Computed values

Calculations on substitutional indium (In_Hf) near the interface in an amorphous HfO2-on-In3GaZn2O8 stack, both layers amorphous (a-In3GaZn2O8 side, 0.0 Å from interface 1, site with 6 O nearest neighbors) with DFT-r2SCAN (remark: one site in one model; a metastable level in HSE06; the glass itself may hold the carrier; the same calculation in HSE06 missed its lab check) yield a trap energy E_T − E_V for the 0/-1 transition, with respect to the a-In3GaZn2O8 valence band of 0.00 eV. Calculations on oxygen interstitial near the heterointerface of an amorphous Al2O3 film on amorphous In3GaZn2O8 (2.5 Å into the amorphous In3GaZn2O8 from interface 2, bonded to 1 Ga + 2 In + 1 Zn at charge +1, bonded to 3 In + 1 Zn at charge -2) with DFT-r2SCAN (remark: one site in one model; a metastable level in HSE06; the glass itself may hold the carrier; not converged with the cell's size; the same calculation in HSE06 missed its lab check) yield a trap energy E_T − E_V for the -1/-2 transition, with respect to the a-In3GaZn2O8 valence band of 0.61 eV.